Calculated properties

a free-standing (001) film of 6 cation layers cut from non-polar orthorhombic (Pbcn) HfO2, indexed on a 4.9 × 5.7 × 5.2 Å cell, with 2 H2O taken up on each face per 28 Å² cell / r²SCAN on r²SCAN+rVV10 geometries (remark: the same calculation in r2SCAN+rVV10 missed its lab check) / surface energy (mean of both faces, relative to the crystal and free H2O at 0 K): -0.25 J/m² / energy change from the bare film (per H2O taken up, negative if favorable): -1.784 eV
a free-standing (001) film of 6 cation layers cut from tetragonal (P42/nmc) Hf0.5Zr0.5O2, indexed on a 3.6 × 3.6 × 5.2 Å cell, Hf and Zr in alternate planes, with 2 × (O added as a peroxide) on each face per 26 Å² cell / r²SCAN+rVV10 (remark: not checked against measurements) / surface energy (mean of both faces, relative to the crystal and free O2 at 0 K): 2.07 J/m² / energy relative to the bulk monoclinic (P21/c) phase and free O2 at 0 K: 647.0 meV per cation / energy of the crystal that it was cut from relative to the bulk monoclinic (P21/c) phase: 94.5 meV per cation / energy change from the bare film (per O added as a peroxide, taking up O2, negative if favorable): 0.296 eV / magnitude of the difference between its faces' vacuum levels: 0.00 eV / change in ionisation energy from the bare film (from the bulk band edge, mean of both faces): 1.18 eV
a free-standing (001) film of 6 cation layers cut from monoclinic (P21/c) ZrO2, at +3% biaxial strain, bare / r²SCAN+rVV10 (remark: not checked against measurements) / surface energy (mean of both faces, relative to the equally strained crystal): 1.85 J/m² / energy relative to the bulk monoclinic (P21/c) phase without strain: 625.1 meV per cation / energy of the equally strained crystal that it was cut from relative to the bulk monoclinic (P21/c) phase without strain: 77.6 meV per cation / magnitude of the difference between its faces' vacuum levels: 0.00 eV
free-standing (0001) film of 6 cation layers cut from hexagonal (P-3m1) La2O3, hkl relative to a 3.9 Å × 3.9 Å × 6.1 Å cell, unpassivated / one-shot HSE06 on r²SCAN+rVV10 orbitals and geometries (remark: not checked against measurements) / surface energy (mean of both faces): 0.72 J/m² / energy relative to the bulk hexagonal (P-3m1) phase: 200.7 meV per cation
MoSi2 [I4/mmm], (211) surface, outer planes as cut: Mo/Si/Si/Mo at depths of 0.0/0.5/0.9/1.4 Å, axes: 3.2 × 3.2 × 7.9 Å / rev-vdW-DF2 (remark: not checked against measurements) / surface energy (at mid-range chemical potentials): 3.14 J/m² / surface energy (Si-poor limit): 2.99 J/m² / surface energy (Si-rich limit): 3.29 J/m²
free-standing wurtzite (P6_3mc) ZnO(11-20) slab with 8 cation layers, unpassivated / LDA on r²SCAN+rVV10 geometries (remark: not checked against measurements) / surface energy (mean of both faces): 1.22 J/m² / energy relative to the bulk wurtzite (P63mc) phase: 277.0 meV per cation / magnitude of the difference between its faces' vacuum levels: 0.01 eV
isolated slab of 4 cation layers cleaved from bulk rutile GeO2 (P42/mnm) along the (110) plane, clean film held at -2% biaxial lattice strain / r²SCAN+rVV10 (remark: not checked against measurements) / surface energy (mean of both faces, relative to the equally strained crystal): 1.40 J/m² / energy relative to the bulk rutile (P42/mnm) phase without strain: 427.2 meV per cation / energy of the equally strained crystal that it was cut from relative to the bulk rutile (P42/mnm) phase without strain: 52.5 meV per cation / magnitude of the difference between its faces' vacuum levels: 0.00 eV